Calculated properties

compound & space group & functional & E$_{form}$ [eV/atom] \\
\hline
Li$_2$ZnSi (lithium zinc silicide) & P6$_3$/mmc & r2SCAN meta-GGA & -0.32 \\